Computed values

| crystal | system | theory | remark | net spin on all the Al atoms [electrons] | net spin on all the H atoms [electrons] | net spin on all the N atoms [electrons] | net spin on all the Zr atoms [electrons] |
|---|---|---|---|---|---|---|---|
| wurtzite AlN | Zr incorporated on the Al sublattice neighboring interstitial H, Q = +1, S = 1/2, point group ~Cs | HSE | this charge is never the stable one | 0.06 | 0.50 | 0.42 | 0.02 |